Computed values

compound	case	functional	remark	E<sub>ads</sub> per O atom vs. gas-phase H<sub>2</sub>O − H<sub>2</sub>, negative when exothermic [eV]
layer of atomic O on the N-terminated ε-TaN(10-11) surface	O at a coverage of 4.8 × 10¹⁸ atoms m⁻²	BEEF-vdW on rescaled rev-vdW-DF2 geometries	the same calculation in rev-vdW-DF2 missed its lab check on pure metals	-1.89
a layer of atomic O on the Al/Ru-terminated RuAl(110) surface	5.3 O atoms/nm²	r²SCAN+rVV10 on rescaled rev-vdW-DF2 geometries	the same calculation in rev-vdW-DF2 missed its lab check on pure metals; the slab may have a lower magnetic state	-0.88